Simulation summary

Formula; Space group; Method; Calculated onset energy in excess of the band gap Eg [eV]; Optical absorption edge at 10 μm⁻¹ (direct transitions only) [eV]; Coefficient of direct absorption for 589 nm light [per μm]; Ideal solar cell efficiency η (thickness L = 0.5 μm, direct absorption) [%]
Bi2AlS4Cl; C2/m; r²SCAN+rVV10 shifted to the HSE06 gap; 0.34; 3.34; 0.00; 7.0
RbLiCd3O4; Cm; r²SCAN shifted to the HSE06 gap; 0.02; 2.84; 0.51; 19.8
bismuth thiophosphate; Ibca; r²SCAN shifted to the HSE06 gap + SOC; 0.09; 2.39; 2.6; 22.4
RbLaUS4; Imma; r²SCAN+rVV10 shifted to the HSE06 gap; 0.24; 2.85; 0.00; 7.8